La<sub>4</sub>MnOSe<sub>6</sub> in P6<sub>3</sub>mc, selenium-site antimony (Sb<sub>Se</sub>) (5-fold site), 1 in 12 by DFT (r2SCAN) → substitutional energy 2.74 eV
Sr4Pd5Zn3 in P-6m2, Mg substituting for Zn (site 2 of 2), 1 in 9 by SevenNet-l3i5 (machine-learned potential) → substitutional energy 0.09 eV
Ba<sub>2</sub>Ag<sub>5</sub>BiS<sub>6</sub> in C2/m, sulfur-site selenium (Se<sub>S</sub>) (next to 1 Ag, 3 Ba and 2 Bi), 1 in 18 by PET-MAD-S 1.6 (machine-learned potential) → substitutional energy 0.16 eV
Ta<sub>3</sub>Mo<sub>4</sub>Cr in P4/mmm, chromium-site cobalt (Co<sub>Cr</sub>), 1 in 4 by BEEF-vdW (remark: doubtful: it includes the strain energy of another functional's geometry) → substitutional energy 0.57 eV
titanium disilicide in P3<sub>2</sub>12, titanium-site calcium (Ca<sub>Ti</sub>), 1 in 9 by DFT (PBEsol) → substitutional energy 3.37 eV
Rh<sub>7</sub>Al in Fm-3m, rhodium-site palladium (Pd<sub>Rh</sub>) (next to 2 Al and 10 Rh), 1 in 28 by r2SCAN+SOC → substitutional energy 0.18 eV
Sr2SnO4 in P42/ncm, Hf substituting for Sn, 1 in 4 by DFT (r2SCAN) → substitutional energy -5.70 eV
Mg<sub>2</sub>Cu<sub>3</sub>P in P6<sub>3</sub>/mmc, magnesium-site cadmium (Cd<sub>Mg</sub>), 1 in 12 by DFT (PBEsol) → substitutional energy 0.61 eV
Nb3Au2 in I4/mmm, Sn substituting for Au, 1 in 10 by vdW-DF-cx (remark: doubtful: it includes the strain energy of another functional's geometry) → substitutional energy 0.21 eV
Heusler FeCo2Ge in Fm-3m, Bi substituting for Co, 1 in 16 by DFT (PBEsol) → substitutional energy 5.13 eV
TaMoS<sub>2</sub>Se<sub>2</sub> in P3m1, selenium-site iodine (I<sub>Se</sub>) (site 1 of 4), 1 in 12 by DFT-LDA (remark: doubtful: it includes the strain energy of another functional's geometry) → substitutional energy 0.86 eV
Mg<sub>2</sub>IrZn<sub>2</sub> in C2/c, zinc-site indium (In<sub>Zn</sub>), 1 in 12 by DFT (PBEsol) → substitutional energy 0.29 eV
Mo<sub>12</sub>PtGe<sub>3</sub> in Pmmm, germanium-site tin (Sn<sub>Ge</sub>) (site 2 of 2), 1 in 6 by PET-MAD-S 1.6 (machine-learned potential) → substitutional energy 0.89 eV
titanium trisulfide in P2<sub>1</sub>/m, sulfur-site aluminum (Al<sub>S</sub>) (site 2 of 3), 1 in 24 by r2SCAN+D3(BJ) → substitutional energy 0.61 eV
TiTaCo<sub>2</sub>Al<sub>4</sub> in Pmm2, tantalum-site niobium (Nb<sub>Ta</sub>), 1 in 4 by DFT (r2SCAN) → substitutional energy -0.23 eV
Ca2Ir4ZnGe3 in C222, Si substituting for Ge (5-fold site), 1 in 9 by DFT (r2SCAN) → substitutional energy -0.86 eV
Ba2MgAl7 in P-4m2, Ag substituting for Mg, 1 in 4 by SG4 → substitutional energy -0.21 eV
Y<sub>2</sub>VO<sub>5</sub> in C2/c, vanadium-site antimony (Sb<sub>V</sub>), 1 in 4 by r2SCAN+rVV10 → substitutional energy 3.75 eV
Ag<sub>5</sub>Al<sub>3</sub> in P-4m2, aluminum-site silicon (Si<sub>Al</sub>) (next to 8 Ag and 4 Al), 1 in 12 by DFT (PBEsol) → substitutional energy 0.81 eV
B3 magnesium telluride, tellurium-site phosphorus (P<sub>Te</sub>), 1 in 16 by DFT (r2SCAN) → substitutional energy 2.40 eV
Mg4Rh2AuCu in R-3m, Cd substituting for Mg (14-fold site), 1 in 16 by DFT (r2SCAN) → substitutional energy 0.56 eV
HfSSe in P1, selenium-site arsenic (As<sub>Se</sub>) (site 1 of 5), 1 in 10 by DFT-LDA (remark: doubtful: it includes the strain energy of another functional's geometry) → substitutional energy 2.00 eV
Ti3Sn in Pm-3m, Si substituting for Ti, 1 in 24 by MACE-MPA-0 (machine-learned potential) → substitutional energy -0.33 eV
LaTiNbO<sub>6</sub> in C2, oxygen-site fluorine (F<sub>O</sub>) (site 2 of 6), 1 in 24 by SOGGA (remark: doubtful: it includes the strain energy of another functional's geometry) → substitutional energy 0.36 eV